Crystal; Symmetry; Case; Functional; Result
monoclinic ordered PtNiSi0.5Ge1.5; Pm; -; DFT (LDA); volume per atom 14.2 Å³ per atom
NaNbCl6 (sodium hexachloroniobate); -; sheet; HSE06@PBE; EA 4.64 eV
orthorhombic ScGe2NbO6; Amm2; (001) in-plane biaxial strain of -2%; PET-MAD-S 1.6 (machine-learned potential); "E(ε) − E(0) 6.501 meV atom⁻¹; ⟨σ∥⟩ (tension positive) -3.844 GPa"
HgCdSSe; Pmm2; -; DFT-PBE; lowest Γ-point phonon frequency excluding acoustic modes (imaginary reported as negative) 27.45 1/cm
monoclinic ZrSc2BaS4; C2/m; (001) in-plane biaxial strain of +0.75%; WC; average DOS within approximately ±0.2 eV of the Fermi level 0.419 states/eV per atom
beta-GaS; P63/mmc; -2.25% biaxial strain in the (0001) plane; DFT (LDA); lowest Γ-point phonon frequency excluding acoustic modes (imaginary reported as negative) 15.29 1/cm
cubic ReWBa2O6; Fm-3m; -; DFT-PBEsol; ΔEf -2.35 eV atom⁻¹
Nb2MoVO8; Pm; -; DFT-PBE; "average DOS within approximately ±0.4 eV of the Fermi level 0.510 states/eV per atom; spin polarization P close to the Fermi level 21.58 %; maximum local spin moment 1.403 μB"
tetragonal In8Ni4Y; I4/mmm; -; DFT-PBE; ΔEf -0.16 eV atom⁻¹
tetragonal ordered HgBr0.5I0.5; I4mm; -; DFT-r2SCAN; volume per atom 34.8 Å³ per atom
ZrHf7Si8; Pmmm; on the lattice of ZrTi7Si8; DFT-PBEsol; average DOS within approximately ±0.4 eV of the Fermi level 0.377 states/eV per atom
orthorhombic Mn3O4F2; Pnnm; -; PBE+U; "a-axis lattice constant 4.667 angstrom; cell length b 14.05 angstrom; cell length c 3.039 angstrom"